Relaxed structures from a DFT study of these cases:
- an O vacancy with added F near the interface of amorphous ZrO2 on amorphous SiO2
- an O vacancy near the interface of amorphous ZrO2 on amorphous SiO2

They can include metastable forms and reference structures, such as a clean host or a free molecule. Learned potentials proposed many of the starting structures, and made any amorphous part.

A periodic cell (FO150Si35Zr40, charge +1), relaxed in r2SCAN:
226
Lattice="11 0 0 0 11 0 0 0 24.5741" pbc="T T T"
O 6.953 3.678 0.046
Zr 8.003 7.359 0.089
Si 7.927 2.367 0.16
Zr 3.234 10.757 0.212
O 0.692 8.699 0.516
O 1.151 3.248 0.568
O 6.976 1.25 0.923
Zr 4.29 7.586 0.889
O 9.24 2.805 1.051
Zr 10.548 4.642 1.127
O 6.208 7.997 1.232
O 1.562 0.264 1.277
Zr 10.732 10.361 1.337
O 8.985 8.725 1.4
O 8.681 5.848 1.477
Zr 7.205 10.076 1.483
O 3.924 0.869 1.88
O 3.321 9.229 1.936
O 8.968 0.143 2.036
Zr 2.181 2.1 2.099
O 0.604 5.871 2.307
O 4.108 3.361 2.537
O 3.428 6.683 2.498
Zr 5.622 1.954 2.712
O 0.158 1.495 2.953
O 7.34 3.023 2.997
O 0.174 9.135 3.007
O 5.797 10.788 2.956
Zr 9.217 1.908 3.14
O 9.781 4.133 3.234
Zr 7.85 5.001 3.185
Zr 1.655 7.674 3.257
O 7.494 9.115 3.332
Zr 9.309 8.276 3.439
O 1.539 3.483 3.518
Zr 3.697 10.441 3.54
Zr 3.957 5.066 3.711
O 5.935 5.489 3.688
O 2.52 1.001 3.971
O 8.168 0.609 4.431
Zr 0.334 5.024 4.368
O 8.331 6.632 4.367
O 10.913 7.135 4.476
O 2.182 5.985 4.643
O 2.727 8.763 4.567
O 5.348 1.702 4.669
Zr 6.682 10.105 4.907
Zr 1.117 1.972 5.08
O 9.993 2.352 5.253
O 4.679 10.192 5.283
O 3.835 3.857 5.39
O 9.224 9.087 5.371
O 7.602 4.393 5.527
O 6.166 8.169 5.55
O 0.281 0.139 5.703
O 4.475 6.28 5.671
Zr 6.549 6.197 5.788
O 1.26 3.902 5.9
O 10.179 5.304 6.101
Zr 9.209 0.351 6.153
Zr 4.154 8.386 6.249
Zr 9.851 7.338 6.323
Zr 4.468 2.178 6.418
O 2.421 1.61 6.72
Zr 9.044 3.64 6.674
Zr 2.802 5.185 6.687
O 7.303 10.654 6.785
O 8.077 6.759 7.159
O 0.509 8.082 7.212
O 8.422 1.826 7.289
Zr 0.9 10.131 7.289
O 2.828 9.693 7.462
O 3.25 7.012 7.628
O 4.9 0.547 7.65
O 5.948 2.863 7.693
O 9.873 10.358 7.871
O 3.458 3.686 8.03
O 5.128 8.769 8.013
O 0.095 3.058 8.101
O 1.278 5.53 8.08
O 5.875 5.753 8.199
Zr 6.799 0.97 8.357
O 8.852 4.235 8.628
Zr 1.897 2.257 8.675
O 1.007 0.432 8.838
Zr 1.697 7.423 8.908
Zr 7.84 6.049 9.105
Zr 4.028 10.346 9.111
O 9.872 6.542 9.299
Zr 5.158 4.005 9.372
Zr 10.889 4.647 9.367
Zr 4.924 7.372 9.451
O 3.436 1.311 9.665
O 0.457 8.947 9.744
O 8.473 1.114 9.79
O 3.207 8.508 9.808
O 6.092 10.46 9.753
O 6.955 7.636 9.912
Zr 10.17 10.81 9.871
O 3.844 5.779 10.073
O 6.035 2.214 10.198
O 6.918 4.635 10.342
O 1.44 3.551 10.439
O 1.12 6.239 10.578
Zr 8.044 2.908 10.744
O 9.11 9.303 10.837
Zr 10.435 7.654 11.014
O 9.89 3.783 11.066
O 4.066 3.65 11.182
Zr 7.076 9.361 11.151
O 10.893 0.999 11.255
O 5.122 8.334 11.479
O 3.917 10.592 11.495
Zr 4.293 1.669 11.587
Zr 2.707 5.086 11.668
O 8.875 6.637 11.885
Zr 0.299 2.68 12.118
Si 4.198 9.297 12.424
O 7.326 10.864 12.371
O 2.448 1.95 12.512
O 8.003 2.364 12.623
O 0.431 7.611 12.693
O 5.532 1.639 13.117
O 7.223 8.141 13.142
O 1.214 4.409 13.23
O 3.715 5.824 13.244
O 2.906 8.703 13.211
Si 7.078 1.181 13.269
Si 8.358 6.966 13.361
O 5.207 9.697 13.673
Si 1.982 1.516 14.026
O 0.432 1.931 13.992
O 7.74 5.712 14.156
O 2.201 10.958 14.227
Si 0.061 7.566 14.251
O 9.448 7.658 14.343
O 9.867 4.243 14.359
Si 6.21 8.637 14.365
Si 2.237 9.397 14.535
Si 0.431 4.642 14.672
Si 4.413 6.029 14.688
O 7.45 0.839 14.801
O 5.414 7.314 14.78
O 0.77 8.851 14.902
O 0.557 6.222 14.985
O 2.917 2.333 15.056
O 5.231 4.701 15.121
Si 8.527 4.696 15.158
O 7.491 3.494 15.493
O 7.159 9.31 15.483
O 3.354 6.277 15.907
O 3.114 9.181 15.865
Si 7.724 10.778 15.966
Si 6.017 3.745 16.141
O 0.773 3.904 16.081
O 9.282 10.894 16.418
Si 3.555 2.091 16.518
O 5.12 2.448 16.477
O 8.998 5.452 16.516
O 3.314 0.578 16.953
O 0.395 1.396 17.069
Si 3.311 10.012 17.226
O 6.904 0.11 17.316
Si 0.954 2.916 17.349
F 6.393 4.404 17.524
Si 3.73 6.218 17.486
Si 10.049 0.641 17.641
O 2.583 2.881 17.586
O 4.771 9.622 17.712
O 5.171 6.92 17.795
O 3.98 4.685 17.962
Si 8.926 5.73 18.109
O 2.616 6.987 18.337
O 9.186 1.829 18.357
O 2.288 9.592 18.4
Si 6.09 10.219 18.374
O 7.619 6.516 18.526
O 10.191 6.614 18.621
O 0.245 3.394 18.731
O 6.822 8.859 18.832
O 10.325 10.564 18.82
O 8.829 4.352 18.921
Si 6.32 7.319 18.894
Si 9.723 3.079 19.252
Si 2.38 8.25 19.314
O 5.789 0.164 19.64
Si 10.53 7.322 20.039
O 0.989 7.997 20.032
Si 9.727 10.193 20.288
O 5.759 6.98 20.37
O 3.558 8.421 20.429
O 9.569 8.585 20.389
O 8.255 10.802 20.523
Si 6.832 0.488 20.826
O 9.56 2.8 20.852
O 7.038 2.073 20.969
O 10.437 6.203 21.222
Si 4.578 7.53 21.332
O 10.722 10.849 21.393
Si 8.225 2.81 21.787
O 3.736 6.291 21.934
O 7.703 4.292 22.164
O 6.188 10.924 22.192
O 5.3 8.447 22.487
Si 0.304 0.314 22.817
O 0.892 1.846 22.791
O 5.101 4.245 22.844
Si 10.621 6.566 22.798
O 1.003 7.465 22.804
O 2.49 4.089 22.975
Si 3.758 5.129 23.077
O 1.603 10.262 23.121
O 8.428 2.022 23.211
Si 6.045 9.701 23.207
Si 6.6 4.614 23.321
O 9.388 7.457 23.292
Si 1.883 2.773 23.705
Si 1.507 8.666 23.723
O 10.704 5.32 23.848
O 6.713 6.145 23.753
O 7.441 9.34 23.952
O 10.332 0.051 24.054
O 3.098 8.629 24.058
O 3.034 1.772 24.269
O 3.835 5.893 24.498
O 5.203 10.212 24.523

A periodic cell (FO150Si35Zr40, net moment 1 μB), relaxed in r2SCAN:
226
Lattice="11 0 0 0 11 0 0 0 24.5741" pbc="T T T"
Zr 7.948 7.334 0.132
Zr 3.186 10.808 0.224
Si 7.94 2.192 0.258
O 0.562 8.735 0.445
O 1.115 3.303 0.58
Zr 4.219 7.623 0.871
O 6.913 1.219 1.132
O 9.228 2.758 1.103
Zr 10.51 4.692 1.141
O 6.137 8.007 1.249
O 1.491 0.312 1.268
Zr 10.697 10.369 1.329
O 8.639 5.818 1.491
O 8.923 8.682 1.459
Zr 7.162 10.056 1.565
O 3.878 0.888 1.886
O 3.233 9.248 1.932
O 8.964 0.125 2.055
Zr 2.147 2.153 2.12
O 0.557 5.926 2.299
O 4.121 3.376 2.544
O 3.386 6.703 2.485
Zr 5.596 1.951 2.779
O 0.141 1.545 3.018
O 7.304 3.063 3.027
O 0.159 9.161 2.988
O 5.701 10.762 3.002
Zr 9.205 1.935 3.173
O 9.763 4.16 3.249
Zr 7.816 5.022 3.239
Zr 1.623 7.685 3.264
O 7.459 9.157 3.405
O 1.564 3.571 3.469
Zr 9.291 8.327 3.504
Zr 3.622 10.454 3.555
Zr 3.917 5.078 3.711
O 5.898 5.532 3.689
O 2.518 1.066 3.991
O 8.131 0.635 4.437
Zr 0.314 5.049 4.392
O 8.293 6.684 4.395
O 10.882 7.163 4.496
O 2.154 6.024 4.647
O 2.671 8.786 4.578
O 5.391 1.683 4.747
Zr 6.596 10.176 4.954
Zr 1.093 2.053 5.085
O 9.942 2.4 5.274
O 4.59 10.225 5.309
O 3.833 3.884 5.387
O 9.238 9.127 5.419
O 7.556 4.44 5.529
O 6.114 8.223 5.571
O 0.246 0.212 5.71
O 4.438 6.313 5.677
Zr 6.504 6.252 5.801
O 1.216 3.934 5.903
O 10.124 5.345 6.117
Zr 9.17 0.401 6.168
Zr 4.098 8.415 6.26
Zr 4.44 2.219 6.445
Zr 9.813 7.356 6.374
O 2.388 1.65 6.736
Zr 8.991 3.689 6.688
Zr 2.746 5.194 6.674
O 7.266 10.701 6.807
O 8.019 6.804 7.185
O 0.486 8.13 7.215
O 8.377 1.873 7.303
Zr 0.865 10.181 7.275
O 2.785 9.724 7.457
O 3.217 7.031 7.634
O 4.858 0.596 7.663
O 5.912 2.922 7.715
O 9.848 10.411 7.876
O 3.418 3.731 8.041
O 5.078 8.825 8.016
O 1.234 5.56 8.072
O 0.033 3.058 8.184
O 5.833 5.8 8.235
Zr 6.751 1.031 8.374
O 8.799 4.29 8.642
Zr 1.851 2.296 8.674
O 1.006 0.445 8.849
Zr 1.657 7.459 8.889
Zr 3.969 10.408 9.113
Zr 7.812 6.114 9.153
O 9.856 6.614 9.246
Zr 5.109 4.058 9.394
Zr 10.847 4.683 9.36
Zr 4.878 7.422 9.435
O 3.396 1.386 9.689
O 8.425 1.15 9.805
O 3.153 8.555 9.798
O 0.423 8.984 9.76
O 6.038 10.532 9.755
O 6.917 7.726 9.875
Zr 10.142 10.847 9.873
O 3.777 5.837 10.096
O 5.99 2.275 10.215
O 6.871 4.693 10.366
O 1.408 3.61 10.466
O 1.067 6.274 10.552
Zr 8.001 2.964 10.741
O 9.084 9.337 10.838
Zr 10.422 7.69 11.005
O 9.848 3.824 11.068
Zr 7.048 9.436 11.122
O 4.019 3.722 11.226
O 10.861 1.022 11.255
O 5.09 8.382 11.422
O 3.871 10.647 11.465
Zr 4.227 1.735 11.607
Zr 2.611 5.153 11.647
O 8.81 6.63 11.751
Zr 0.259 2.718 12.111
Si 4.157 9.333 12.361
O 7.341 10.905 12.388
O 2.377 1.994 12.54
O 7.956 2.436 12.622
O 0.444 7.53 12.68
O 7.195 8.171 13.034
O 5.501 1.639 13.106
O 2.861 8.725 13.114
Si 8.304 6.968 13.232
Si 7.059 1.229 13.261
O 0.968 4.44 13.271
O 3.484 5.967 13.261
O 5.178 9.717 13.602
Si 1.872 1.487 14.027
O 0.336 1.95 13.984
O 7.658 5.719 14.01
O 2.026 10.915 14.135
Si 0.029 7.53 14.228
O 9.413 7.675 14.182
Si 6.195 8.659 14.274
Si 2.216 9.376 14.466
Si 4.343 6.073 14.623
O 5.428 7.304 14.653
O 7.474 0.948 14.8
O 9.67 4.296 14.76
Si 0.28 4.636 14.767
O 5.045 4.62 14.825
O 0.79 8.775 14.905
O 2.862 2.17 15.087
O 0.445 6.221 15.063
Si 8.313 4.994 15.318
O 7.162 9.365 15.357
O 3.241 9.199 15.694
Si 7.798 10.794 15.868
O 7.236 3.972 15.981
O 3.555 6.348 16.034
O 0.839 3.886 16.088
Si 5.623 3.909 16.17
O 9.389 10.819 16.233
O 5.093 2.388 16.386
O 8.65 6.191 16.388
Si 3.546 1.943 16.532
O 0.501 1.339 16.934
O 3.309 0.446 17.037
Si 3.478 9.863 17.137
O 7.103 0.099 17.287
Si 1.075 2.845 17.304
Si 10.122 0.625 17.446
O 4.981 4.691 17.451
Si 4.27 6.152 17.485
O 2.669 2.83 17.57
O 4.988 9.642 17.578
O 5.532 7.119 17.798
O 9.204 1.843 18.02
O 9.164 4.415 18.045
Si 9.001 5.997 17.955
O 2.532 9.137 18.223
Si 6.262 10.227 18.331
O 10.298 6.778 18.516
O 3.174 6.527 18.62
O 0.341 3.237 18.703
O 10.362 10.644 18.719
Si 9.726 3.149 18.823
O 7.815 6.437 18.93
O 7.05 8.923 18.888
Si 6.545 7.389 19.023
Si 2.662 7.927 19.295
O 5.91 0.192 19.573
F 6.794 3.957 19.613
O 1.238 7.689 19.949
Si 10.678 7.341 19.993
Si 9.83 10.301 20.214
O 9.161 3.142 20.335
O 9.866 8.695 20.371
O 5.902 7.074 20.474
O 3.682 8.408 20.481
O 8.343 10.857 20.493
Si 6.884 0.431 20.845
Si 7.632 3.368 20.812
O 6.919 1.99 21.205
O 10.396 6.241 21.171
O 10.78 0.029 21.309
Si 4.661 7.505 21.41
O 3.798 6.231 21.897
O 7.574 4.367 22.061
O 6.179 10.696 22.084
O 0.885 7.569 22.735
O 5.289 8.312 22.695
Si 0.258 0.422 22.789
O 0.837 1.946 22.795
Si 10.534 6.61 22.761
O 5.049 4.181 22.92
O 2.444 4.132 22.971
Si 3.739 5.124 23.089
O 1.528 10.345 23.12
O 9.248 7.437 23.241
Si 6.576 4.518 23.328
Si 6.031 9.652 23.268
O 8.414 1.481 23.429
Si 1.839 2.831 23.723
Si 1.419 8.738 23.68
O 10.674 5.401 23.854
O 6.7 5.998 23.91
O 10.257 0.138 24.015
O 3 8.684 24.049
O 7.419 9.349 24.04
O 2.986 1.815 24.267
O 7.004 3.457 24.471
O 3.775 5.933 24.48
O 5.149 10.256 24.507

A periodic cell (FO150Si35Zr40, charge -1), relaxed in r2SCAN:
226
Lattice="11 0 0 0 11 0 0 0 24.5741" pbc="T T T"
Si 8.011 2.391 0.139
O 7.011 3.685 0.074
Zr 8.003 7.373 0.1
Zr 3.221 10.803 0.233
O 0.668 8.714 0.466
O 1.176 3.332 0.593
O 7.059 1.261 0.906
Zr 4.295 7.641 0.881
O 9.303 2.833 1.066
Zr 10.575 4.715 1.127
O 6.212 8.027 1.245
O 1.542 0.317 1.292
Zr 10.742 10.356 1.282
O 9.004 8.747 1.407
O 8.694 5.877 1.476
Zr 7.251 10.117 1.496
O 3.944 0.897 1.884
O 3.301 9.27 1.949
O 9.039 0.171 2.058
Zr 2.222 2.18 2.109
O 0.608 5.965 2.305
O 4.181 3.386 2.5
O 3.449 6.727 2.503
Zr 5.672 1.981 2.709
O 0.227 1.65 3.026
O 7.386 3.048 3
O 0.203 9.168 2.985
O 5.827 10.825 2.951
Zr 9.272 1.961 3.144
O 9.815 4.197 3.238
Zr 7.854 5.036 3.188
Zr 1.687 7.724 3.263
O 7.529 9.161 3.34
O 1.698 3.645 3.461
Zr 9.344 8.319 3.456
Zr 3.712 10.499 3.548
Zr 3.923 5.062 3.699
O 5.929 5.497 3.672
O 2.575 1.082 3.99
O 8.199 0.652 4.431
Zr 0.364 5.088 4.377
O 8.331 6.676 4.356
O 10.929 7.191 4.502
O 2.724 8.837 4.582
O 5.383 1.737 4.667
O 2.199 6.061 4.661
Zr 6.71 10.149 4.913
Zr 1.142 2.084 5.063
O 9.991 2.419 5.267
O 4.706 10.228 5.273
O 3.87 3.899 5.397
O 9.243 9.127 5.382
O 7.598 4.432 5.504
O 6.185 8.21 5.54
O 0.29 0.233 5.669
O 4.488 6.321 5.679
Zr 6.545 6.238 5.767
O 1.25 3.953 5.892
O 10.165 5.368 6.098
Zr 9.222 0.43 6.166
Zr 4.162 8.42 6.242
Zr 4.48 2.21 6.415
Zr 9.843 7.378 6.355
O 2.425 1.648 6.727
Zr 9.037 3.706 6.662
Zr 2.783 5.202 6.685
O 7.325 10.701 6.789
O 8.06 6.784 7.172
O 0.509 8.153 7.228
Zr 0.945 10.2 7.215
O 8.415 1.89 7.296
O 2.858 9.736 7.411
O 4.898 0.588 7.648
O 3.236 7.041 7.623
O 5.941 2.909 7.693
O 9.928 10.416 7.854
O 3.445 3.723 8.047
O 5.128 8.804 7.999
O 1.258 5.561 8.075
O 0.093 3.04 8.193
O 5.857 5.774 8.242
Zr 6.793 1.016 8.365
O 8.857 4.287 8.616
Zr 1.897 2.276 8.684
O 1.097 0.396 8.831
Zr 1.669 7.456 8.9
Zr 7.842 6.083 9.143
Zr 4.015 10.401 9.101
O 9.88 6.59 9.295
Zr 5.149 4.021 9.392
Zr 10.885 4.662 9.375
Zr 4.906 7.4 9.419
O 3.452 1.381 9.697
O 6.075 10.501 9.743
O 8.463 1.105 9.791
O 3.181 8.555 9.768
O 0.45 8.948 9.827
O 6.944 7.692 9.872
Zr 10.205 10.792 9.867
O 3.807 5.823 10.11
O 6.038 2.246 10.193
O 6.921 4.652 10.35
O 1.445 3.597 10.494
O 1.103 6.253 10.559
Zr 8.039 2.909 10.742
O 9.111 9.302 10.852
O 9.873 3.798 11.064
Zr 10.44 7.637 11.062
Zr 7.077 9.398 11.129
O 10.909 1.028 11.19
O 4.059 3.696 11.228
O 5.105 8.353 11.405
O 3.889 10.62 11.457
Zr 4.219 1.71 11.639
Zr 2.646 5.128 11.647
O 8.824 6.588 11.804
Zr 0.274 2.699 12.148
Si 4.17 9.3 12.348
O 7.355 10.872 12.38
O 2.391 1.97 12.583
O 7.992 2.388 12.621
O 0.463 7.395 12.729
O 5.529 1.618 13.097
O 7.204 8.126 13.053
O 2.877 8.68 13.097
Si 7.083 1.191 13.267
O 3.485 5.9 13.289
Si 8.312 6.921 13.287
O 0.933 4.35 13.376
O 5.189 9.681 13.587
O 0.304 1.823 13.96
Si 1.857 1.433 14.064
O 7.654 5.69 14.081
O 2.074 10.863 14.129
O 9.43 7.635 14.221
Si 0.044 7.444 14.281
Si 6.185 8.613 14.279
Si 2.244 9.322 14.467
O 5.404 7.264 14.643
Si 4.338 6.02 14.66
O 7.48 0.896 14.799
O 9.63 4.229 14.81
Si 0.244 4.55 14.883
O 5.043 4.577 14.889
O 0.823 8.709 14.901
O 2.797 2.152 15.137
O 0.425 6.147 15.148
Si 8.291 4.937 15.394
O 7.135 9.316 15.368
O 3.268 9.148 15.695
Si 7.763 10.749 15.894
O 7.207 3.918 16.053
O 3.546 6.312 16.063
O 0.752 3.79 16.208
Si 5.592 3.858 16.251
O 9.329 10.735 16.303
O 5.005 2.362 16.45
O 8.643 6.109 16.468
Si 3.449 1.925 16.603
O 0.436 1.236 16.927
O 3.286 0.393 17.032
Si 3.448 9.819 17.151
O 6.978 0.07 17.257
Si 10.058 0.585 17.508
Si 0.921 2.736 17.466
O 4.937 4.648 17.521
Si 4.263 6.123 17.518
O 2.551 2.743 17.664
O 4.925 9.556 17.671
O 5.551 7.066 17.78
Si 9.047 5.969 18.038
O 9.106 1.756 18.06
O 9.585 4.509 18.228
O 2.463 9.102 18.206
Si 6.235 10.165 18.34
O 10.195 7.006 18.528
O 3.18 6.528 18.652
O 7.084 8.868 18.839
O 10.315 10.574 18.766
O 0.17 2.925 18.861
Si 9.414 3.077 19.036
O 7.779 6.311 18.966
Si 6.566 7.334 19.008
F 7.761 3.379 19.161
Si 2.639 7.926 19.306
O 5.896 0.115 19.594
Si 10.657 7.392 20.023
O 1.228 7.682 19.976
Si 9.824 10.307 20.279
O 5.887 7.094 20.458
O 3.659 8.426 20.488
O 9.883 8.717 20.539
O 8.327 10.821 20.594
O 9.466 2.838 20.727
Si 6.858 0.434 20.845
O 6.931 1.988 21.182
O 10.416 6.246 21.174
O 10.815 0.05 21.329
Si 4.66 7.528 21.398
Si 8.204 2.834 21.723
O 3.811 6.256 21.916
O 7.657 4.307 22.148
O 6.135 10.754 22.12
Si 10.602 6.608 22.75
O 0.973 7.539 22.747
O 5.297 8.344 22.675
Si 0.318 0.406 22.799
O 0.9 1.928 22.841
O 5.099 4.221 22.947
O 2.496 4.14 22.989
Si 3.781 5.147 23.104
O 1.607 10.331 23.116
O 8.532 2.113 23.196
Si 6.616 4.604 23.349
O 9.354 7.467 23.273
Si 6.037 9.669 23.262
Si 1.895 2.84 23.737
Si 1.496 8.721 23.679
O 10.726 5.388 23.838
O 6.723 6.133 23.8
O 10.328 0.075 24.011
O 7.454 9.375 23.994
O 3.074 8.685 24.062
O 3.039 1.836 24.314
O 3.82 5.953 24.502
O 5.194 10.241 24.548

A periodic cell (FO150Si35Zr40, net moment 1 μB), relaxed in r2SCAN:
226
Lattice="11 0 0 0 11 0 0 0 24.5741" pbc="T T T"
O 7.015 3.708 0.108
Zr 8.04 7.369 0.109
Si 7.98 2.389 0.21
Zr 3.267 10.77 0.229
O 0.733 8.708 0.488
O 1.212 3.284 0.553
O 7.017 1.264 0.941
Zr 4.329 7.599 0.902
O 9.3 2.819 1.088
Zr 10.613 4.663 1.153
O 1.585 0.293 1.272
O 6.247 8.005 1.251
Zr 10.771 10.362 1.308
O 9.026 8.741 1.395
O 8.724 5.862 1.48
Zr 7.245 10.089 1.491
O 3.964 0.874 1.881
O 3.335 9.239 1.941
O 9.026 0.159 2.021
Zr 2.234 2.142 2.098
O 0.639 5.924 2.304
O 4.176 3.362 2.513
O 3.459 6.693 2.499
Zr 5.67 1.956 2.724
O 0.215 1.56 2.983
O 7.388 3.028 3.005
O 0.211 9.149 2.986
O 5.827 10.788 2.953
Zr 9.272 1.924 3.148
O 9.825 4.165 3.245
Zr 7.876 5.01 3.186
Zr 1.688 7.692 3.251
O 7.535 9.129 3.324
Zr 9.349 8.287 3.434
O 1.646 3.576 3.452
Zr 3.718 10.463 3.546
Zr 3.95 5.045 3.707
O 5.948 5.478 3.673
O 2.577 1.048 3.974
O 8.197 0.613 4.412
Zr 0.376 5.049 4.384
O 8.345 6.65 4.354
O 10.937 7.157 4.477
O 2.729 8.796 4.573
O 5.391 1.695 4.676
O 2.206 6.021 4.653
Zr 6.705 10.108 4.902
Zr 1.148 2.036 5.053
O 10.005 2.37 5.246
O 4.702 10.191 5.274
O 3.872 3.866 5.388
O 9.253 9.106 5.351
O 7.623 4.406 5.508
O 6.181 8.172 5.524
O 0.301 0.183 5.666
O 4.488 6.284 5.665
Zr 6.549 6.201 5.759
O 1.259 3.915 5.893
Zr 9.229 0.377 6.138
O 10.179 5.34 6.104
Zr 4.164 8.379 6.236
Zr 9.85 7.353 6.319
Zr 4.479 2.178 6.409
O 2.431 1.617 6.705
Zr 9.064 3.657 6.656
Zr 2.783 5.171 6.678
O 7.325 10.658 6.772
O 8.068 6.781 7.146
O 0.514 8.081 7.216
Zr 0.928 10.13 7.213
O 8.421 1.843 7.267
O 2.85 9.695 7.428
O 4.907 0.549 7.635
O 3.224 7.014 7.601
O 5.95 2.876 7.676
O 9.899 10.339 7.822
O 3.448 3.684 8.027
O 5.137 8.75 7.999
O 1.273 5.524 8.112
O 0.066 3.028 8.161
O 5.854 5.757 8.194
Zr 6.801 0.973 8.336
Zr 1.874 2.249 8.645
O 8.836 4.243 8.605
O 1.033 0.394 8.778
Zr 1.695 7.42 8.914
Zr 7.825 6.048 9.073
Zr 4.024 10.357 9.083
Zr 5.147 3.993 9.351
Zr 10.871 4.642 9.367
O 9.84 6.53 9.354
Zr 4.929 7.369 9.442
O 3.414 1.31 9.655
O 6.086 10.457 9.734
O 8.464 1.094 9.764
O 3.212 8.51 9.788
O 0.454 8.934 9.759
Zr 10.182 10.778 9.816
O 6.968 7.625 9.922
O 3.808 5.792 10.073
O 6.023 2.209 10.169
O 6.905 4.636 10.324
O 1.437 3.566 10.445
O 1.109 6.259 10.623
Zr 8.019 2.902 10.704
O 9.104 9.297 10.813
O 9.863 3.771 11.048
Zr 10.448 7.66 11.053
Zr 7.084 9.384 11.135
O 10.921 0.988 11.159
O 4.047 3.642 11.156
O 3.887 10.573 11.449
O 5.143 8.322 11.452
Zr 4.229 1.662 11.575
Zr 2.665 5.062 11.628
O 8.941 6.676 12.036
Zr 0.266 2.656 12.075
O 7.339 10.898 12.35
Si 4.197 9.282 12.367
O 2.397 1.935 12.513
O 7.947 2.414 12.595
O 0.422 7.776 12.747
O 5.491 1.619 13.078
Si 7.047 1.212 13.236
O 1.068 4.38 13.208
O 3.687 5.761 13.234
O 7.253 8.243 13.169
O 2.951 8.631 13.178
Si 8.406 7.112 13.47
O 5.195 9.731 13.605
O 0.322 1.835 13.915
Si 1.874 1.431 13.995
O 2.119 10.866 14.118
O 7.739 5.924 14.324
Si 0.079 7.623 14.305
Si 6.17 8.687 14.348
O 9.676 4.202 14.39
O 9.478 7.858 14.436
Si 2.348 9.343 14.523
Si 0.267 4.607 14.637
Si 4.421 6.016 14.638
O 5.409 7.307 14.675
O 7.448 0.925 14.774
O 0.411 6.185 14.933
O 2.742 2.226 15.076
O 0.965 8.724 15.068
O 5.176 4.612 15.153
Si 8.402 4.766 15.233
O 7.043 9.398 15.505
O 7.114 3.783 15.555
O 3.395 9.243 15.748
O 3.431 6.232 15.917
O 0.655 3.891 16.028
Si 7.648 10.867 15.959
O 4.87 2.373 16.52
O 9.191 10.93 16.461
Si 3.32 1.994 16.568
Si 5.715 3.766 16.646
O 9.02 5.283 16.629
O 2.956 0.487 17.002
O 0.25 1.459 17.069
Si 3.307 9.944 17.204
O 6.825 0.282 17.276
Si 0.847 2.963 17.336
Si 4.043 6.174 17.442
O 2.444 2.908 17.582
O 4.813 4.778 17.611
Si 9.955 0.691 17.68
O 5.142 7.348 17.677
F 6.739 3.368 17.822
O 4.709 9.905 17.918
Si 8.837 5.713 18.178
O 2.301 9.12 18.156
O 7.466 6.499 18.291
Si 6.127 10.385 18.402
O 9.115 1.858 18.467
O 2.878 6.507 18.51
O 0.134 3.497 18.697
O 10.054 6.658 18.657
O 6.934 9.012 18.725
Si 6.335 7.504 18.761
O 10.291 10.591 18.823
O 8.751 4.43 19.134
Si 2.485 7.92 19.231
Si 9.669 3.134 19.317
O 5.927 0.263 19.723
O 1.083 7.716 19.938
Si 10.557 7.277 20.06
O 5.851 7.112 20.26
Si 9.808 10.222 20.328
O 3.57 8.352 20.375
O 9.734 8.616 20.462
O 8.347 10.799 20.682
Si 6.941 0.542 20.926
O 9.646 2.837 20.925
O 7.139 2.126 21.049
O 10.424 6.177 21.254
Si 4.665 7.553 21.273
O 10.861 10.903 21.357
Si 8.321 2.861 21.865
O 3.9 6.274 21.9
O 7.796 4.34 22.248
O 6.239 10.998 22.272
O 5.35 8.505 22.422
Si 0.391 0.343 22.807
O 0.969 1.875 22.791
Si 10.653 6.579 22.814
O 1.03 7.496 22.768
O 5.176 4.222 22.888
O 2.568 4.11 22.956
Si 3.845 5.14 23.07
O 1.679 10.282 23.122
Si 6.081 9.722 23.217
O 8.506 2.053 23.275
O 9.421 7.468 23.311
Si 6.658 4.632 23.376
Si 1.956 2.802 23.703
Si 1.56 8.676 23.703
O 6.722 6.172 23.783
O 10.766 5.349 23.873
O 10.391 0.056 24.016
O 7.473 9.344 23.959
O 3.145 8.625 24.053
O 3.096 1.794 24.275
O 3.88 5.917 24.483
O 5.231 10.192 24.542
